Relaxed structures from a DFT study of interstitial Ti in GaAlAs2 (P-4m2)

They can include metastable forms and reference structures, such as a clean host or a free molecule. Learned potentials proposed many of the starting structures, and made any amorphous part.

A periodic cell (Al24As48Ga24Ti, charge +1, atomic moments summing to 2.1 μB), relaxed in r2SCAN:
97
Lattice="8.0284 0 -11.3381 4.0142 12.0426 -5.6691 8.0284 4.0142 11.3381" pbc="T T T"
Al 10.038 10.045 -14.162
As 10.034 8.033 -12.761
As 10.027 12.045 -12.756
As 14.05 12.045 -12.786
Ga 8.044 4.028 -11.351
Ga 12.03 12.045 -11.352
Ga 12.016 8.018 -11.314
As 8.039 2.028 -9.904
As 8.031 6.023 -9.919
As 12.04 6.011 -9.904
As 8.029 10.034 -9.924
As 12.055 10.041 -9.926
As 16.05 14.041 -9.923
Al 6.023 2.003 -8.492
Al 10.032 6.048 -8.507
Al 10.042 10.02 -8.532
Al 14.056 10.039 -8.503
Al 10.038 2.149 -8.407
As 6.023 4.017 -7.093
As 6.026 8.023 -7.101
As 10.036 8.046 -7.088
As 14.05 8.034 -7.093
As 6.022 12.044 -7.135
As 10.134 12.046 -7.143
As 14.07 12.046 -7.091
As 10.039 4.1 -7.019
Ga 8.179 12.044 -5.778
Ga 4.032 8.014 -5.68
Ga 8.02 8.025 -5.683
Ga 12.046 8.034 -5.675
Ga 16.071 12.041 -5.666
Ga 8.003 4.029 -5.645
Ga 12.073 4.025 -5.638
Ga 12.092 12.047 -5.643
As 4.014 2.015 -4.258
As 8.039 2.006 -4.257
Ti 6.023 12.046 -4.318
As 4.017 6.019 -4.249
As 8.023 6.037 -4.236
As 12.045 6.038 -4.239
As 4.026 10.017 -4.236
As 8.023 10.021 -4.232
As 12.044 10.032 -4.244
As 16.054 10.038 -4.247
As 16.064 14.045 -4.243
As 12.044 14.059 -4.242
Al 6.025 2.029 -2.862
Al 14.057 6.059 -2.851
Al 10.037 2.009 -2.831
Al 6.016 5.999 -2.835
Al 10.035 6.027 -2.831
Al 10.043 10.041 -2.824
Al 14.052 10.039 -2.83
Al 18.063 10.048 -2.844
Al 10.043 14.047 -2.821
Al 14.054 14.053 -2.832
Al 6.023 9.897 -2.738
As 13.956 4.016 -1.48
As 2.01 4.026 -1.436
As 6.017 4.003 -1.416
As 10.024 4.018 -1.423
As 10.036 8.031 -1.419
As 14.056 8.036 -1.412
As 10.045 12.043 -1.421
As 14.049 12.046 -1.425
As 6.025 7.948 -1.347
Ga 15.908 4.014 -0.108
Ga 4 4.023 -0.012
Ga 8.024 4.018 0.002
Ga 12.002 4.015 0.026
Ga 8.058 8.021 0.037
Ga 12.043 8.034 0.001
Ga 8.04 12.041 -0.016
Ga 12.052 12.039 0.001
Ga 16.051 12.042 -0.007
As 4.01 2.026 1.437
As 8.042 6.011 1.44
As 12.052 6.029 1.424
As 8.031 10.046 1.422
As 12.043 10.036 1.422
As 12.047 14.051 1.413
Al 6.026 6.026 2.838
Al 10.049 6.02 2.846
Al 10.04 10.042 2.835
Al 14.051 10.031 2.825
Al 10.037 14.02 2.809
Al 14.051 14.032 2.821
As 6.022 4.019 4.247
As 10.03 8.035 4.242
As 10.037 4.013 4.251
As 10.047 12.045 4.254
Ga 8.03 4.018 5.664
Ga 12.034 4.014 5.672
Ga 8.027 8.037 5.665
Ga 12.036 8.035 5.655
As 8.032 6.027 7.081
Al 10.037 6.043 8.489

A periodic cell (Al24As48Ga24Ti, charge +3, atomic moments summing to 0.8 μB), relaxed in r2SCAN:
97
Lattice="8.0284 0 -11.3381 4.0142 12.0426 -5.6691 8.0284 4.0142 11.3381" pbc="T T T"
Ti 12.048 12.039 -14.192
As 10.034 7.998 -12.742
As 10.022 12.041 -12.733
As 14.077 12.042 -12.734
Ga 12.052 8.019 -11.344
Ga 12.054 12.037 -11.188
As 8.034 2.073 -9.93
As 8.033 6.041 -9.896
As 12.054 6.023 -9.925
As 8.037 10.031 -9.92
As 12.05 9.996 -9.895
As 16.058 14.066 -9.923
Al 10.142 2.105 -8.533
Al 10.06 6.03 -8.513
Al 10.034 10.035 -8.495
Al 14.066 10.031 -8.492
Al 14.068 14.044 -8.491
As 6.024 4.039 -7.076
As 10.051 4.036 -7.078
As 6.054 8.036 -7.101
As 10.049 8.026 -7.101
As 14.054 8.023 -7.101
As 6.054 12.043 -7.114
As 10.046 12.041 -7.1
As 14.05 12.038 -7.098
Ga 8.041 4.018 -5.673
Ga 12.075 4.028 -5.674
Ga 8.061 8.002 -5.678
Ga 12.056 8.023 -5.682
Ga 8.051 12.04 -5.683
Ga 12.049 12.041 -5.676
Ga 16.04 12.017 -5.674
As 4.024 2.022 -4.253
As 8.044 6.013 -4.255
As 12.047 6.023 -4.257
As 4.019 9.982 -4.258
As 8.077 10.03 -4.283
As 12.049 10.029 -4.272
As 16.05 10.022 -4.258
As 12.048 14.046 -4.266
As 16.02 14.048 -4.284
As 8.037 2.037 -4.227
As 4.025 6.006 -4.228
Al 14.06 6.026 -2.869
Al 6.136 9.934 -2.854
Al 14.043 10.036 -2.857
Al 18.047 10.032 -2.857
Al 17.958 13.947 -2.854
Al 6.02 2.005 -2.825
Al 6.05 6.003 -2.841
Al 10.051 6.014 -2.844
Al 10.069 10.02 -2.844
Al 14.033 14.036 -2.842
As 10.072 12.04 -1.457
As 2.039 4.01 -1.436
As 6.033 4.011 -1.426
As 10.038 4.014 -1.433
As 14.028 4.017 -1.448
As 6.036 7.999 -1.409
As 10.04 8.021 -1.439
As 14.025 8.02 -1.44
As 14.053 12.032 -1.438
Ga 16.053 8.19 -0.117
Ga 4.04 4.032 -0.007
Ga 8.039 4.009 -0.006
Ga 12.032 4.015 -0.02
Ga 8.06 8.011 -0.003
Ga 12.027 8.047 -0.011
Ga 12.061 12.04 -0.011
Ga 16.035 12.049 -0.009
Ga 8.173 12.046 0.054
As 4.062 2.005 1.389
As 8.028 6.013 1.408
As 12.008 6.022 1.386
As 8.024 10.023 1.406
As 12.035 10.041 1.41
As 12.045 14.052 1.393
Al 6.051 2.019 2.829
Al 6.032 6.028 2.824
Al 10.017 6.037 2.825
Al 13.954 6.12 2.805
Al 10.036 10.028 2.822
Al 14.031 10.039 2.817
Al 10.054 14.045 2.807
Al 14.035 14.046 2.807
As 6.024 4.021 4.228
As 10.008 4.017 4.209
As 10.027 8.033 4.241
As 10.008 12.049 4.23
Ga 12.042 11.888 5.554
Ga 8.015 4.019 5.652
Ga 11.911 4.022 5.714
Ga 8.019 8.024 5.657
Ga 12.022 8.032 5.654
As 8.033 6.018 7.069
Al 10.023 6.027 8.478
Ga 8.032 4.021 11.206

A periodic cell (Al12As24Ga12Ti, charge +2, atomic moments summing to 1.4 μB), relaxed in r2SCAN:
49
Lattice="-4.0142 -8.0284 -5.6691 4.0142 -8.0284 5.6691 -8.0284 4.0142 5.6691" pbc="T T T"
Al -6.011 -6.067 -2.679
As -2.014 -11.991 -1.483
As -6.019 -8.102 -1.384
As -2.023 -8.078 -1.419
As -2.022 -4.051 -1.427
As -6.014 -4.027 -1.39
Ga -4.066 -11.963 -0.033
Ga -4.012 -8.06 0.024
Ga -4.007 -4.073 0.02
Ga -8.021 -4.047 0.013
As -0.02 -10.053 1.412
As -8.006 -6.06 1.398
As -4.006 -6.066 1.431
As -0.018 -6.063 1.394
As -4.016 -2.078 1.444
As -0.018 -2.075 1.413
As -8.017 -2.046 1.413
As 0.017 -14.09 1.459
As -4.021 -10.055 1.45
Al -10.024 -5.972 2.738
Al -6.045 -10.072 2.835
Al -2.009 -10.088 2.838
Al -1.999 -6.058 2.827
Al -6.015 -6.049 2.828
Al -6.028 -2.052 2.84
Al -2.008 -2.039 2.84
Al -9.959 -2.053 2.874
As -6.001 -12.075 4.236
As 1.985 -8.162 4.182
As -6.002 -8.065 4.223
As -2.023 -8.071 4.22
As -6.026 -4.054 4.236
As -2.027 -4.053 4.229
As -6.015 -0.048 4.24
Ga -0.063 -8.189 5.649
Ga -7.976 -7.971 5.626
Ti 2.005 -6.065 5.649
Ga -8.024 -4.047 5.643
Ga -8.026 -0.051 5.645
Ga -7.994 3.868 5.622
Ga -4.009 -8.085 5.659
Ga -4.03 -4.044 5.656
Ga -4.026 -0.044 5.675
As -4.002 -6.064 7.044
As -0.016 -6.064 7.125
As -4.016 -2.052 7.082
Al -6.011 -6.152 8.405
Al -6.034 -2.05 8.425
Al -2.081 -6.067 8.541

A periodic cell (Al12As24Ga12Ti, charge +3, atomic moments summing to 0.8 μB), relaxed in r2SCAN:
49
Lattice="-4.0142 -8.0284 -5.6691 4.0142 -8.0284 5.6691 -8.0284 4.0142 5.6691" pbc="T T T"
Al -5.996 -6.116 -2.93
Al -2.012 -10.046 -2.839
Al -2.098 -6.033 -2.774
As -6.006 -4.055 -1.47
As -2.008 -12.044 -1.442
As -6.032 -8.027 -1.428
As -1.991 -8.047 -1.435
As -1.969 -4.003 -1.438
Ga -4.002 -8.031 -0.038
Ga -0.005 -8.029 -0.006
Ga -8.125 -4.121 -0.025
Ga -3.935 -4.136 -0.025
Ga 0.008 -4.02 0.026
Ga -0.001 -0.017 0
As 0.024 -14.036 1.368
As -4.053 -10.036 1.365
As 0.01 -10.037 1.4
As -4.025 -6.065 1.421
As -8.028 -6.045 1.43
As 0.027 -6.037 1.405
As -8.034 -2 1.436
As -3.998 -2.002 1.428
As 0.007 -2.01 1.414
Al -2.037 -10.045 2.681
Al -1.99 -5.938 2.74
Al -6.024 -10.031 2.806
Al 1.994 -10.031 2.825
Al -6.024 -6.005 2.827
Al -1.929 -2.022 2.878
Al -6.009 -2.011 2.995
As -6.054 -12.034 4.21
As -6.047 -8.027 4.206
As -1.983 -7.991 4.214
As 2.04 -8.027 4.217
As -6.015 -4.047 4.274
As -2.021 -4.037 4.253
As -6.019 0.026 4.277
Ti -2.017 -10.04 5.647
Ga -8.043 -8.008 5.638
Ga -4.109 -7.921 5.642
Ga 0.014 -4.014 5.631
Ga 0.097 -7.908 5.651
Ga -4.012 -4.002 5.683
Ga -4.007 -0.014 5.675
As -4.013 -6.001 7.105
As -0.009 -5.981 7.098
As -4.013 -2.006 7.083
Al -2.008 -6.034 8.507
Al -6.007 -1.996 8.493

A periodic cell (Al12As24Ga12Ti, charge +4), relaxed in HSE06:
49
Lattice="-4.0142 -8.0284 -5.6691 4.0142 -8.0284 5.6691 -8.0284 4.0142 5.6691" pbc="T T T"
Ti -4.019 -8.051 -2.863
Al -6.138 -5.927 -2.851
As -2.028 -12.109 -1.422
As -2.002 -8.052 -1.448
As -6.019 -8.042 -1.444
As -6.029 -4.007 -1.41
As -2.033 -3.989 -1.411
Ga -8.04 -4.016 -0.011
Ga -4.034 -4.044 0.002
Ga -4.008 -8.053 0.151
As 0.003 -14.065 1.421
As -4.01 -10.087 1.431
As -0.019 -10.071 1.446
As -7.976 -6.025 1.385
As -4.014 -6.016 1.433
As -0.012 -6.031 1.444
As -7.994 -2.021 1.386
As -4.052 -2.023 1.381
As -0.001 -2.034 1.417
Al -6.025 -10.048 2.817
Al -9.923 -6.151 2.816
Al -6.011 -6.075 2.848
Al -2.02 -6.058 2.847
Al -2.126 -2.14 2.822
Al -6.024 -2.039 2.826
Al -9.919 -1.919 2.822
Al -2.023 -10.037 2.851
As -5.99 -12.059 4.209
As -5.98 -8.077 4.24
As -2.004 -8.047 4.239
As 1.964 -8.048 4.211
As -6.013 -4.048 4.205
As -5.997 0.002 4.186
As -2.015 -4.064 4.254
Ga -8.006 -7.906 5.542
Ga -8.008 -0.166 5.543
Ga -3.987 -8.031 5.663
Ga -0.016 -8.045 5.652
Ga -4.027 -4.064 5.655
Ga -0.019 -4.022 5.66
Ga -7.87 -4.039 5.754
Ga -4.144 -0.042 5.754
As -0.03 -6.039 7.043
As -4.014 -6.044 7.069
As -3.989 -2.066 7.063
Al -5.993 -6.032 8.47
Al -2.021 -6.018 8.461
Al -5.987 -2.038 8.466
Ga -4.016 -4.034 11.144

A periodic cell (Al12As24Ga12Ti, charge +3, net moment 1 μB), relaxed in HSE06:
49
Lattice="-4.0142 -8.0284 -5.6691 4.0142 -8.0284 5.6691 -8.0284 4.0142 5.6691" pbc="T T T"
Ti -4.014 -8.055 -2.87
Al -6.125 -5.948 -2.861
As -2.013 -12.096 -1.419
As -1.991 -8.052 -1.396
As -6.04 -8.047 -1.409
As -6.031 -4.017 -1.416
As -2.031 -4.011 -1.422
Ga -8.039 -4.02 -0.009
Ga -4.032 -4.047 -0.006
Ga -4.008 -8.058 0.14
As -0.004 -14.012 1.411
As -4.014 -10.092 1.434
As -0.008 -10.05 1.439
As -7.986 -6.028 1.391
As -4.01 -6.019 1.43
As -0.001 -6.046 1.431
As 0.001 -2.083 1.409
As -7.995 -2.02 1.383
As -4.042 -2.023 1.372
Al -6.029 -10.054 2.822
Al -2.017 -10.047 2.841
Al -9.935 -6.134 2.814
Al -6.007 -6.054 2.839
Al -2.01 -6.052 2.837
Al -2.113 -2.124 2.816
Al -6.016 -2.039 2.817
Al -9.941 -1.941 2.802
As -6.007 -12.063 4.223
As -5.99 -8.062 4.231
As 1.981 -8.054 4.223
As -2.008 -8.049 4.229
As -2.009 -4.059 4.25
As -5.993 -4.038 4.214
As -6.012 -0.009 4.194
Ga -0.016 -8.046 5.644
Ga -8.003 -7.911 5.569
Ga -8.016 -0.16 5.559
Ga -3.993 -8.03 5.657
Ga -7.904 -4.036 5.703
Ga -4.015 -4.049 5.661
Ga -0.009 -4.028 5.656
Ga -4.119 -0.031 5.722
As -0.034 -6.044 7.045
As -4.018 -6.041 7.069
As -4.002 -2.047 7.071
Al -5.998 -6.039 8.479
Al -2.025 -6.025 8.469
Al -5.996 -2.037 8.481
Ga -4.02 -4.035 11.205

A periodic cell (Al12As24Ga12Ti, charge +2, net moment 2 μB), relaxed in HSE06:
49
Lattice="-4.0142 -8.0284 -5.6691 4.0142 -8.0284 5.6691 -8.0284 4.0142 5.6691" pbc="T T T"
Al -6.009 -6.107 -2.867
Al -2.019 -10.205 -2.713
Al -1.974 -5.897 -2.726
As -5.871 -4.043 -1.551
As -2.004 -8.044 -1.461
As -2 -12.171 -1.355
As -6.036 -8.053 -1.413
As -1.976 -3.932 -1.366
Ga -7.782 -4.029 -0.139
Ga -4.035 -8.057 -0.013
Ga -3.987 -4.035 0.037
Ti -10.023 -4.037 1.331
As 0.046 -14.097 1.408
As -4.014 -10.059 1.408
As -0.001 -10.047 1.376
As -4.016 -6.058 1.404
As -0.022 -6.053 1.396
As -8.053 -6.023 1.402
As -8.029 -2.04 1.387
As -4.012 -2.025 1.426
As 0.012 -2.015 1.426
Al -6.007 -10.044 2.836
Al -1.998 -10.013 2.787
Al -6.018 -6.018 2.82
Al -2.016 -6.045 2.827
Al -6.014 -2.048 2.835
Al -2.016 -2.018 2.854
As -6.02 -8.034 4.212
As -2.029 -8.048 4.234
As 1.87 -8.047 4.156
As -5.993 -4.037 4.233
As -2.002 -4.039 4.225
As -6.017 -0.035 4.228
As -6.009 -12.07 4.272
Ga 3.796 -8.07 5.549
Ga -4.032 -8.026 5.642
Ga -7.989 -4.029 5.632
Ga -7.977 -8.048 5.661
Ga -0.064 -8.049 5.69
Ga -3.99 -4.035 5.659
Ga -0.033 -4.04 5.682
Ga -7.973 -0.028 5.679
Ga -4.036 -0.04 5.663
As -3.99 -6.038 7.082
As 0 -6.039 7.093
As -3.992 -2.036 7.088
Al -6.017 -6.041 8.438
Al -6.025 -2.022 8.439
Al -1.999 -6.062 8.512

A periodic cell (Al12As24Ga12Ti, charge +1, net moment 3 μB), relaxed in HSE06:
49
Lattice="-4.0142 -8.0284 -5.6691 4.0142 -8.0284 5.6691 -8.0284 4.0142 5.6691" pbc="T T T"
Al -6.005 -6.086 -2.861
Al -1.995 -10.194 -2.732
Al -1.982 -5.9 -2.738
As -1.994 -8.042 -1.463
As -5.917 -4.04 -1.506
As -2.001 -12.155 -1.357
As -6.027 -8.052 -1.424
As -1.983 -3.943 -1.357
Ga -7.876 -4.038 -0.134
Ga -4.013 -8.055 -0.028
Ga -3.998 -4.032 0.042
Ti -10.026 -4.034 1.346
As 0.041 -14.071 1.429
As -4.011 -10.05 1.405
As 0.002 -10.048 1.387
As -8.047 -6.054 1.415
As -4.015 -6.061 1.409
As -0.009 -6.05 1.401
As -8.036 -2.021 1.406
As -4.012 -2.024 1.436
As 0.023 -2.023 1.439
Al -6.016 -10.044 2.815
Al -1.999 -10.027 2.799
Al -6.025 -6.03 2.819
Al -2.009 -6.045 2.825
Al -6.028 -2.04 2.833
Al -1.999 -2.022 2.846
As -6.025 -12.068 4.195
As 1.912 -8.05 4.176
As -6.023 -8.043 4.211
As -2.019 -8.048 4.234
As -6.005 -4.039 4.228
As -2.004 -4.04 4.229
As -6.02 -0.029 4.226
Ga 3.875 -8.055 5.546
Ga -4.034 -8.046 5.64
Ga -8.003 -4.03 5.637
Ga -7.983 -8.055 5.67
Ga -0.04 -8.056 5.681
Ga -4.003 -4.04 5.657
Ga -0.027 -4.042 5.685
Ga -7.976 -0.013 5.689
Ga -4.029 -0.028 5.651
As -4 -6.05 7.067
As 0.003 -6.051 7.088
As -4.002 -2.03 7.068
Al -2.004 -6.064 8.49
Al -6.014 -6.046 8.452
Al -6.018 -2.024 8.454

A periodic cell (Al12As24Ga12Ti), relaxed in HSE06:
49
Lattice="-4.0142 -8.0284 -5.6691 4.0142 -8.0284 5.6691 -8.0284 4.0142 5.6691" pbc="T T T"
Al -5.997 -6.048 -2.847
Al -2.002 -10.269 -2.746
Al -1.958 -5.768 -2.742
As -1.97 -8.009 -1.583
As -5.962 -4.018 -1.454
As -6.039 -8.027 -1.423
As -1.988 -12.151 -1.276
As -1.989 -3.897 -1.269
Ga -3.973 -8.039 -0.089
Ga -7.967 -3.988 -0.119
Ga -4.027 -4.005 0.082
Ti -10.027 -4.013 1.313
As -3.997 -10.003 1.39
As 0.004 -10.007 1.403
As -8.095 -6.082 1.444
As -4.016 -6.063 1.402
As 0.003 -6.062 1.423
As -8.078 -1.93 1.448
As 0.084 -14.028 1.49
As 0.035 -2.064 1.523
As -4.036 -1.994 1.469
Al -6.013 -10.004 2.778
Al -2.004 -10.018 2.817
Al -6.046 -6.021 2.796
Al -2.011 -6.029 2.829
Al -6.064 -1.997 2.847
Al -2.007 -2.015 2.867
As -6.053 -12.021 4.091
As -6.031 -8.021 4.204
As -2.021 -8.031 4.245
As 1.964 -8.037 4.235
As -6.006 -4.023 4.213
As -6.039 0.007 4.237
As -2.012 -4.03 4.252
Ga 3.949 -8.077 5.604
Ga -4.054 -8.019 5.641
Ga -8.019 -4.01 5.61
Ga -7.949 -8.039 5.725
Ga -0.028 -8.043 5.685
Ga -4.016 -4.025 5.673
Ga -0.033 -4.032 5.721
Ga -4.052 -0.008 5.656
Ga -7.961 -0.001 5.751
As -0.001 -6.05 7.107
As -4.026 -6.036 7.067
As -4.021 -2.008 7.062
Al -6.015 -6.025 8.494
Al -2.026 -6.038 8.482
Al -6.006 -2.009 8.502

A periodic cell (Al12As24Ga12Ti, net moment 2 μB), relaxed in HSE06:
49
Lattice="-4.0142 -8.0284 -5.6691 4.0142 -8.0284 5.6691 -8.0284 4.0142 5.6691" pbc="T T T"
Al -6.004 -6.056 -2.842
Al -1.994 -10.183 -2.714
Al -1.97 -5.87 -2.727
As -1.982 -8.02 -1.481
As -5.958 -4.02 -1.473
As -6.04 -8.022 -1.409
As -2.002 -12.134 -1.329
As -1.999 -3.932 -1.32
Ga -7.967 -3.997 -0.166
Ga -3.995 -8.035 -0.044
Ga -4.024 -4.006 0.07
Ti -10.019 -4.013 1.337
As -3.999 -10.019 1.401
As 0.005 -10.028 1.4
As -4.026 -6.046 1.423
As -0.006 -6.03 1.419
As 0.047 -14.044 1.48
As -8.067 -6.043 1.461
As -8.047 -1.967 1.455
As -4.025 -1.995 1.463
As 0.021 -2.013 1.508
Al -6.016 -10.005 2.781
Al -1.998 -10.02 2.811
Al -6.04 -6.022 2.833
Al -2.01 -6.022 2.834
Al -6.045 -1.996 2.863
Al -2.004 -2.002 2.875
As -6.058 -12.036 4.08
As -6.029 -8.036 4.222
As -2.013 -8.033 4.237
As 1.956 -8.041 4.199
As -6.006 -4.018 4.234
As -6.029 0.015 4.248
As -2.013 -4.022 4.252
Ga -4.035 -8.047 5.643
Ga -8.01 -4.01 5.642
Ga -7.982 -8.056 5.701
Ga -0.018 -8.045 5.677
Ga -4.013 -4.023 5.679
Ga -0.027 -4.033 5.708
Ga -7.986 0.027 5.726
Ga -4.038 0.019 5.672
As 0.006 -6.055 7.098
As -4.021 -6.047 7.063
As -4.019 -2 7.066
Al -2.017 -6.053 8.468
Al -6.015 -6.041 8.477
Al -6.015 -2.006 8.482
Ga -4.079 -4.033 11.215

A periodic cell (Al12As24Ga12Ti, charge -1, net moment 1 μB), relaxed in HSE06:
49
Lattice="-4.0142 -8.0284 -5.6691 4.0142 -8.0284 5.6691 -8.0284 4.0142 5.6691" pbc="T T T"
Al -5.988 -6.041 -2.85
Al -2.008 -10.211 -2.74
Al -1.982 -5.838 -2.747
As -1.97 -8.014 -1.53
As -5.943 -4.015 -1.463
As -6.034 -8.029 -1.43
As -1.997 -12.127 -1.301
As -1.978 -3.932 -1.294
Ga -3.977 -8.033 -0.069
Ga -7.943 -3.995 -0.12
Ga -4.035 -12.06 0.06
Ga -4.004 -4.007 0.077
Ti -10.027 -4.014 1.296
As -4.009 -10.001 1.401
As 0.007 -10.004 1.403
As -4.032 -6.058 1.419
As -0.001 -6.054 1.421
As -8.078 -1.93 1.448
As 0.062 -14.006 1.477
As -8.096 -6.087 1.451
As 0.026 -2.059 1.506
As -4.035 -1.993 1.466
Al -6.023 -10.019 2.79
Al -2.003 -10.019 2.814
Al -6.064 -6.028 2.816
Al -2.013 -6.023 2.831
Al -6.072 -1.99 2.848
Al -1.996 -2.022 2.862
As -6.037 -12.035 4.085
As -6.036 -8.032 4.213
As -2.024 -8.03 4.242
As 1.96 -8.039 4.206
As -6.004 -4.016 4.217
As -6.031 0.011 4.24
As -2.012 -4.028 4.263
Ga 3.948 -8.055 5.585
Ga -4.056 -8.032 5.648
Ga -8.011 -4.007 5.631
Ga -7.971 -8.035 5.722
Ga -0.018 -8.047 5.673
Ga -4.015 -4.026 5.69
Ga -7.963 0.005 5.749
Ga -4.042 0.006 5.662
As 0.003 -6.064 7.103
As -4.024 -6.047 7.066
As -4.023 -1.999 7.06
Al -6.013 -6.046 8.49
Al -2.018 -6.038 8.478
Al -6.011 -1.995 8.495

A periodic cell (Al12As24Ga12Ti, charge -2), relaxed in HSE06:
49
Lattice="-4.0142 -8.0284 -5.6691 4.0142 -8.0284 5.6691 -8.0284 4.0142 5.6691" pbc="T T T"
Al -5.977 -6.039 -2.847
Al -2.009 -5.895 -2.767
Al -2.04 -10.146 -2.749
As -1.985 -8.008 -1.474
As -6.025 -8.042 -1.443
As -5.953 -4.022 -1.45
As -2.008 -12.09 -1.333
As -1.969 -3.971 -1.325
Ga -3.984 -8.033 -0.056
Ga -7.942 -3.988 -0.082
Ga -4.024 -12.062 0.06
Ga 0.037 -12.036 0.052
Ga -3.987 -4.019 0.063
Ti -10.029 -4.01 1.306
As -4.023 -10.005 1.414
As 0.011 -10 1.42
As -4.051 -6.055 1.435
As 0.007 -6.045 1.419
As -8.083 -1.913 1.435
As 0.044 -13.984 1.467
As -8.12 -6.103 1.462
As 0.014 -2.052 1.472
As -4.031 -2.006 1.464
Al -6.029 -10.039 2.815
Al -2.007 -10.026 2.821
Al -6.095 -6.035 2.825
Al -2.01 -6.019 2.822
Al -6.083 -1.986 2.835
Al -1.976 -2.033 2.85
As -6.009 -12.056 4.102
As -6.041 -8.038 4.224
As -2.008 -8.023 4.235
As 1.985 -8.035 4.196
As -6.013 -4.012 4.217
As -6.024 0.009 4.237
As -2.012 -4.031 4.265
Ga -4.044 -8.031 5.642
Ga -8.019 -4.008 5.643
Ga 0.005 -8.057 5.666
Ga -4.018 -4.023 5.689
Ga -7.964 0.01 5.74
Ga -4.029 0.015 5.659
As 0.01 -6.078 7.099
As -4.02 -6.046 7.064
As -4.016 -1.993 7.06
Al -6.004 -6.06 8.499
Al -2.009 -6.041 8.474
Al -6.005 -1.978 8.49
Ga -4.046 -4.02 11.244

A periodic cell (Al12As24Ga12Ti, net moment 2 μB), relaxed in HSE06 with forces of up to 0.17 eV/Å left:
49
Lattice="-4.0142 -8.0284 -5.6691 4.0142 -8.0284 5.6691 -8.0284 4.0142 5.6691" pbc="T T T"
As -4.118 -6.324 -4.036
Al -1.995 -10.056 -2.787
Al -6.117 -6.031 -2.76
Al -2.046 -6.064 -2.745
As -1.912 -12.05 -1.384
As -1.993 -8.059 -1.376
As -6.046 -8.046 -1.39
As -6.009 -3.983 -1.436
As -1.998 -4.014 -1.435
Ga -3.961 -12.055 -0.047
Ga -4.021 -8.024 0.017
Ga -0.003 -8.022 0.032
Ga -8.005 -4.052 -0.026
Ga -0.001 -4.078 0.016
Ga -3.989 -4.005 -0.014
Ga -0.11 -0.148 0.081
As -3.981 -10.072 1.37
As -0.011 -9.997 1.43
As -8.064 -6.015 1.406
As -4.005 -5.989 1.402
As -8.04 -2.021 1.425
As -4.022 -2.01 1.42
As 0.027 -6.046 1.454
As 0.017 -2.113 1.458
Al -5.989 -10.006 2.713
Al 1.989 -10.055 2.812
Al -2.013 -10.013 2.817
Al -2.006 -6.022 2.829
Al -6.034 -5.896 2.756
Al -2.011 -2.006 2.84
Al 2.031 -6.017 2.884
Al -6.006 -1.952 2.859
As -5.813 -7.935 3.96
As -6.063 -12.016 4.217
As 2 -8.064 4.241
As -1.96 -8.029 4.244
As -6.039 -3.961 4.245
As -1.992 -4.019 4.232
As -6.03 0.05 4.253
Ga -3.974 -7.938 5.59
Ga -4.002 -3.993 5.641
Ti -6.201 -9.849 5.713
Ga -7.892 -8.008 5.737
Ga 0.02 -8.031 5.688
Ga -4.022 -0.013 5.69
As -4.036 -5.99 7.068
As -0.017 -6.006 7.08
As -4.041 -2.017 7.087
Al -2.031 -6.012 8.463

A periodic cell (Al12As24Ga12Ti, net moment 4 μB), relaxed in HSE06:
49
Lattice="-4.0142 -8.0284 -5.6691 4.0142 -8.0284 5.6691 -8.0284 4.0142 5.6691" pbc="T T T"
Al -1.999 -10.023 -2.814
Al -6.124 -6.031 -2.768
Al -2.039 -5.994 -2.767
As -1.979 -12.043 -1.417
As -6.036 -8.044 -1.398
As -2.007 -8.02 -1.412
As -6.011 -3.999 -1.423
As -2.002 -3.99 -1.402
Ga -3.998 -12.039 -0.012
Ga -4.012 -8.026 0.007
Ga -0.002 -8.024 0.011
Ga -8.013 -4.024 -0.042
Ga -4.005 -4.006 0.009
Ga 0.004 -4.014 0.022
Ga -0.025 -0.029 0.018
Ga -0.008 -12.041 0.056
As -3.992 -10.04 1.403
As 0.016 -10.026 1.429
As -8.057 -6.011 1.401
As -4.008 -6.015 1.419
As 0.017 -6.023 1.431
As -4.015 -2.004 1.423
As 0.012 -2.01 1.44
As -8.014 -1.979 1.467
As -0.118 -14.08 1.557
Al -5.98 -10.063 2.8
Al -2 -10.04 2.821
Al -6.042 -5.956 2.771
Al -1.997 -6.014 2.83
Al -2.005 -2.002 2.836
Al -5.986 -2.015 2.875
As -6.02 -12.147 4.146
As -5.988 -7.954 4.146
As -1.967 -8.033 4.217
As 2.016 -8.038 4.238
As -1.997 -4.012 4.236
As -6.022 -4.022 4.255
As -6.024 -0.012 4.262
Ga -3.962 -7.971 5.609
Ti -6.087 -10.026 5.654
Ga 0.024 -8.036 5.665
Ga -3.995 -4.001 5.667
Ga -4.016 -0.015 5.695
As -4.026 -6.017 7.066
As -0.019 -6.025 7.066
As -4.006 -2.015 7.105
Al -2.024 -6.101 8.452
Al -6.011 -6.028 8.503
Al -6.002 -2.007 8.521

A periodic cell (Al12As24Ga12Ti, charge +4), relaxed in DD-RSH-CAM:
49
Lattice="-4.0142 -8.0284 -5.6691 4.0142 -8.0284 5.6691 -8.0284 4.0142 5.6691" pbc="T T T"
Ti -4.018 -8.051 -2.862
Al -6.137 -5.928 -2.851
As -2.001 -8.052 -1.452
As -2.028 -12.111 -1.428
As -6.018 -8.042 -1.447
As -6.029 -4.007 -1.416
As -2.032 -3.988 -1.416
Ga -8.039 -4.017 -0.011
Ga -4.035 -4.042 0.001
Ga -4.007 -8.054 0.153
As 0.003 -14.066 1.426
As -4.01 -10.09 1.44
As -7.974 -6.025 1.394
As -4.015 -6.014 1.437
As -7.994 -2.021 1.39
As -4.053 -2.022 1.39
As -0.001 -2.034 1.418
As -0.021 -10.073 1.45
As -0.014 -6.029 1.452
Al -6.027 -10.05 2.817
Al -9.924 -6.15 2.816
Al -2.022 -6.058 2.847
Al -2.124 -2.138 2.823
Al -6.026 -2.039 2.828
Al -9.919 -1.92 2.823
Al -2.023 -10.037 2.852
Al -6.009 -6.076 2.851
As -5.987 -12.059 4.204
As -5.98 -8.08 4.236
As -2.002 -8.047 4.235
As 1.96 -8.048 4.203
As -2.017 -4.064 4.249
As -6.017 -4.048 4.2
As -5.994 0.004 4.179
Ga -8.006 -7.911 5.542
Ga -8.005 -0.164 5.543
Ga -3.987 -8.03 5.663
Ga -0.015 -8.047 5.652
Ga -4.029 -4.066 5.654
Ga -0.02 -4.021 5.659
Ga -7.874 -4.038 5.755
Ga -4.141 -0.04 5.753
As -0.03 -6.038 7.046
As -4.014 -6.045 7.077
As -3.987 -2.066 7.064
Al -5.995 -6.032 8.469
Al -2.02 -6.016 8.46
Al -5.985 -2.038 8.464
Ga -4.017 -4.033 11.141
